First-principles data

wurtzite AlN (space group P63mc), Ge on Al's site next to O on N's site, charge +1, spin 1/2, about Cs symmetry, nucleus: N with 1 Ge at 1.90 Å and 3 Al at 1.90 to 1.93 Å, 1.9 Å from the atom with the most spin | HSE06 (remark: this charge is never the stable one) | isotropic hyperfine parameter A_iso of ¹⁴N 29.5 MHz | dipolar hyperfine coupling T of ¹⁴N (A∥ = A_iso + 2T) 5.45 MHz | quadrupolar coupling constant C_Q for nitrogen-14 1.80 MHz | EFG asymmetry parameter η 0.13 | net spin within the atom's Voronoi cell 0.107 electrons | PAW-sphere s spin population of the atom 0.011 electrons
wurtzite GaN (space group P63mc), Hg on Ga's site, charge 0, spin 1/2, about Cs symmetry, nucleus: N with 3 Ga at 1.94 to 1.95 Å and 1 Hg at 2.32 Å, with the most spin | HSE06 | isotropic hyperfine parameter A_iso of ¹⁴N 23.7 MHz | dipolar hyperfine coupling T of ¹⁴N (A∥ = A_iso + 2T) 28.5 MHz | quadrupolar coupling constant C_Q for nitrogen-14 4.24 MHz | EFG asymmetry parameter η 0.03 | net spin within the atom's Voronoi cell 0.589 electrons | PAW-sphere s spin population of the atom 0.016 electrons
h-BN (space group P63/mmc), B on N's site next to B on N's site, at the measured lattice, charge +1, spin 1/2, about Cs symmetry, nucleus: N with 3 B at 1.40 to 1.42 Å, 2.51 Å from the atom with the most spin | DD-PBE0 on HSE06 geometries | isotropic hyperfine parameter A_iso of ¹⁴N 2.73 MHz | dipolar hyperfine coupling T of ¹⁴N (A∥ = A_iso + 2T) 4.37 MHz | quadrupolar coupling constant C_Q for nitrogen-14 1.43 MHz | net spin within the atom's Voronoi cell 0.079 electrons
β-Si₃N₄, boron–magnesium defect pair (B_Si–Mg_Si), charge -2, spin 1/2, about Cs symmetry, nucleus: N with 3 Si at 1.72 to 1.76 Å, 2.87 Å from the atom with the most spin, mean of 2 alike | r2SCAN on HSE06 geometries (remark: in a test radical the isotropic part was over 25% off the all-electron value) | isotropic hyperfine parameter A_iso of ¹⁴N 4.79 MHz | dipolar hyperfine coupling T of ¹⁴N (A∥ = A_iso + 2T) 3.25 MHz
α-Al2O3 (space group R-3c), Mg on Al's site next to N on O's site, charge -1, spin 1/2, about C1 symmetry, nucleus: N with 3 Al at 1.86 to 1.96 Å and 1 Mg at 2.18 Å, part of the defect and with the most spin | r2SCAN on HSE06 geometries (remark: in a test radical the isotropic part was over 25% off the all-electron value) | isotropic hyperfine parameter A_iso of ¹⁴N 43.7 MHz | dipolar hyperfine coupling T of ¹⁴N (A∥ = A_iso + 2T) 39.0 MHz
cubic Y2O3 (space group Ia-3), N on O's site next to a vacancy of O, charge 0, spin 1/2, about C1 symmetry, nucleus: N with 4 Y at 2.20 to 2.28 Å, part of the defect, 4.51 Å from the atom with the most spin | PBEsol on HSE06 geometries | isotropic hyperfine parameter A_iso of ¹⁴N 3.02 MHz | dipolar hyperfine coupling T of ¹⁴N (A∥ = A_iso + 2T) 1.00 MHz | quadrupolar coupling constant C_Q for nitrogen-14 -0.56 MHz | net spin within the atom's Voronoi cell 0.029 electrons
wurtzite ZnO (space group P63mc), N on O's site next to interstitial Li, charge +1, spin 1/2, about Cs symmetry, nucleus: N with 4 Zn at 1.96 to 2.18 Å, part of the defect and with the most spin | PBEsol on HSE06 geometries | isotropic hyperfine parameter A_iso of ¹⁴N 16.1 MHz | dipolar hyperfine coupling T of ¹⁴N (A∥ = A_iso + 2T) 23.9 MHz | quadrupolar coupling constant C_Q for nitrogen-14 3.99 MHz | net spin within the atom's Voronoi cell 0.528 electrons
Si₂N₂O (space group #36), substitutional nickel on the silicon site (Ni_Si), charge -2, spin 1, about C1 symmetry, nucleus: N with 2 Si at 1.65 Å and 1 Ni at 1.95 Å, 1.95 Å from the atom with the most spin, mean of 2 alike | DD-PBE0 on HSE06 geometries | isotropic hyperfine parameter A_iso of ¹⁴N 10.7 MHz | dipolar hyperfine coupling T of ¹⁴N (A∥ = A_iso + 2T) 1.48 MHz | quadrupolar coupling constant C_Q for nitrogen-14 -1.45 MHz | net spin within the atom's Voronoi cell 0.049 electrons
cubic diamond (C), arsenic–nitrogen defect pair (As_C–N_C), charge +1, spin 1/2, about Cs symmetry, nucleus: N with 2 C at 1.44 Å and 1 As at 1.71 Å, part of the defect, 2.05 Å from the atom with the most spin | r2SCAN on HSE06 geometries (remark: in a test radical the isotropic part was over 25% off the all-electron value) | isotropic hyperfine parameter A_iso of ¹⁴N 99.7 MHz | dipolar hyperfine coupling T of ¹⁴N (A∥ = A_iso + 2T) 8.96 MHz
zircon-type HfSiO₄, fluorine–nitrogen defect pair (F_O–N_O), charge -1, spin 1/2, about Cs symmetry, nucleus: N with 1 Si at 1.63 Å and 2 Hf at 2.06 to 2.08 Å, part of the defect, 1.63 Å from the atom with the most spin | PBEsol on HSE06 geometries (remark: this charge is never the stable one) | isotropic hyperfine parameter A_iso of ¹⁴N 19.4 MHz | dipolar hyperfine coupling T of ¹⁴N (A∥ = A_iso + 2T) 3.67 MHz | quadrupolar coupling constant C_Q for nitrogen-14 0.47 MHz | net spin within the atom's Voronoi cell 0.067 electrons